Computed values

## oxygen vacancy (V_O) close to the interface between amorphous Al2O3 and amorphous InGaZnO4, at a depth of 1.4 Å in amorphous Al2O3 from interface 2, 3-fold coordinated by Al
r²SCAN results
remark: one site in one model; shallow levels aren't counted; a nearby site is lower; a lower state of another sort isn't counted; a lower structure may be missing
charge state stable throughout the band gap of amorphous InGaZnO4: 2 e

## an O vacancy near the interface of amorphous HfO2 on amorphous InGaZnO4, 5.6 Å into the amorphous HfO2 from interface 2, at a site bonded to 3 Hf
TASK results
remark: one site in one model; shallow levels aren't counted; the defect moves or rebonds away from this site; a lower structure may be missing
charge state stable throughout the band gap of amorphous InGaZnO4: 2 e

## V_O + Cl near the interface of a-SiO2 on a-InGaZnO4, 2.2 Å from interface 1 on the amorphous InGaZnO4 side
HSE06 results
remark: one site in one model; shallow levels aren't counted
charge state stable throughout the band gap of amorphous InGaZnO4: 1 e